{"formula": "α-gallium nitride", "case": "vacancy on the Ga sublattice adjacent to a Be-on-Ga substitution, net spin 2 μB at charge -2 and 1 μB at charge -3", "xc": "HSE06", "remark": "the pair isn't bound at some charges", "mass-weighted displacement ΔQ between the charge states (-2/-3) [amu^½ Å]": 1.66, "largest displacement of an atom between the charge states (-2/-3) [Å]": 0.10}
{"formula": "4H-SiC", "sg": "P63mc", "case": "Sc on Si's site next to a vacancy of Si, on the quasi-cubic site of Si and the quasi-cubic site of Si, net spin 2 μB at charge -1 and 3 μB at charge -2, in a metastable form at charge -2", "xc": "DD-r²SCAN", "remark": "the same atoms are lower as another defect; the spin is unsure; the pair isn't bound at some charges", "mass-weighted displacement ΔQ between the charge states (-1/-2) [amu^½ Å]": 3.69, "largest displacement of an atom between the charge states (-1/-2) [Å]": 0.64}